First-principles data

Formula, Symmetry, Case, Functional, Result, measured
α-Zr, "P6₃/mmc, #194", -, GGA-PBEsol, resistivity ρ at 300 K 50 μΩ·cm, resistivity = 40 μΩ cm (α hcp)
CuAu-ordered GaAlN₂, -, -, GGA-PBEsol, lattice constant a 3.143 Å; unit-cell parameter c 4.425 Å; mass density 4.737 g/cc; average nearest-neighbor distance 1.909 Å; shortest Ga–neighbor distance in the first coordination shell 1.949 Å; maximum first-shell bond length around gallium 1.949 Å, -
Hg₂Ge, "Fm3̄m, #225", -, MS2, cell volume per atom 24 Å³ per atom, -
BN, P-6m2, -3% biaxial strain in the (0001) plane, rev-vdW-DF2, "strain energy per atom 58.82 meV/atom; average in-plane normal stress (+ tensile, − compressive) -37.65 GPa", -